Calculated properties

crystal	space group	theory	result	expt.
Al3Co4Sn	P4/mmm	PBEsol	crystallographic density D_x 7.458 g/cm^3; mean nearest-neighbour (NN) spacing 2.485 Å; unit cell dimension a 2.846 Å; unit cell dimension c 11.97 Å; avg. NN distance at the Sn site (8 neighbors) 2.655 Å	-
Ni6Te3Se	R3	r2SCAN	crystallographic density D_x 7.999 g/cm^3; mean nearest-neighbour (NN) spacing 2.423 Å; unit cell dimension a 6.257 Å; unit cell dimension c 14.95 Å; avg. NN distance at the Ni site (8 neighbors) 2.568 Å	-
H4LiNS4W	I-4	r2SCAN+D3(BJ)	crystallographic density D_x 3.036 g/cm^3; mean nearest-neighbour (NN) spacing 1.686 Å; unit cell dimension a 7.899 Å; unit cell dimension c 5.909 Å; avg. NN distance at the Li site (4 neighbors) 2.443 Å	-
LiNiO2	P21/c	r2SCAN	crystallographic density D_x 4.862 g/cm^3; mean nearest-neighbour (NN) spacing 1.921 Å; unit cell dimension a 4.911 Å; unit-cell parameter b 2.916 Å; unit cell dimension c 4.882 Å; interaxial angle β in the conventional cell 107.5 degrees	LiNiO2 (layered, R-3m): density 4.8 g/cm³ (theoretical (crystallographic) density)
CTe2	Ibam	r2SCAN+D3(BJ)	crystallographic density D_x 4.298 g/cm^3; mean nearest-neighbour (NN) spacing 1.906 Å; unit cell dimension a 6.511 Å; unit-cell parameter b 8.644 Å; unit cell dimension c 7.338 Å; average distance from the Te site to the atoms in its nearest-neighbour shell 1.906 Å	-
LiMgNaSe2	P3m1	r2SCAN	crystallographic density D_x 3.179 g/cm^3; mean nearest-neighbour (NN) spacing 2.628 Å; unit cell dimension a 4.250 Å; unit cell dimension c 7.086 Å; average distance from the Se site to the atoms in its nearest-neighbour shell 2.751 Å	-
BaY2O4	Fd-3m	r2SCAN	crystallographic density D_x 5.103 g/cm^3; mean nearest-neighbour (NN) spacing 2.332 Å; unit cell dimension a 9.956 Å; avg. NN distance at the Y site (4 neighbors) 2.302 Å	-
AlCaLaPt	R3m	r2SCAN	crystallographic density D_x 5.338 g/cm^3; mean nearest-neighbour (NN) spacing 2.818 Å; unit cell dimension a 4.350 Å; unit cell dimension c 22.84 Å; avg. NN distance at the La site (6 neighbors) 3.148 Å	-
InHfF5	Imm2	r2SCAN	crystallographic density D_x 4.325 g/cm^3; mean nearest-neighbour (NN) spacing 2.082 Å; unit cell dimension a 7.828 Å; unit-cell parameter b 9.173 Å; unit cell dimension c 4.153 Å; avg. NN distance at the Hf site (6 neighbors) 2.009 Å	-
HfOSn	P3m1	r2SCAN	crystallographic density D_x 8.200 g/cm^3; mean nearest-neighbour (NN) spacing 2.426 Å; unit cell dimension a 3.341 Å; unit cell dimension c 6.562 Å; avg. NN distance at the Sn site (3 neighbors) 3.148 Å	-
KO2Tl	R-3m	r2SCAN	crystallographic density D_x 7.279 g/cm^3; mean nearest-neighbour (NN) spacing 2.422 Å; unit cell dimension a 3.449 Å; unit cell dimension c 18.30 Å; avg. NN distance at the Tl site (6 neighbors) 2.322 Å	a = 3.43, c = 18.3 Å (α-NaFeO2 type)
CN5V6	Amm2	r2SCAN	crystallographic density D_x 5.785 g/cm^3; mean nearest-neighbour (NN) spacing 1.922 Å; unit cell dimension a 5.358 Å; unit-cell parameter b 8.519 Å; unit cell dimension c 4.876 Å; average distance from the V site to the atoms in its nearest-neighbour shell 1.999 Å	-